Calculated properties

DFT-r2SCAN run on amorphous InGaZnO4, Ga atom (bonded to 5 O; 3.92 Å from the defect) at an O vacancy holding two H (charge 0; as two H on metals; the missing O was bonded to 1 In and 2 Ga; nearest metals Ga at 2.0 Å, Ga at 2.0 Å, In at 2.4 Å, Zn at 2.9 Å and Zn at 3.0 Å) (remark: such values missed their lab check; a learned potential made the glass) finished: ⁷¹Ga QCC (C_Q) = 20.2 MHz, η (EFG) = 0.18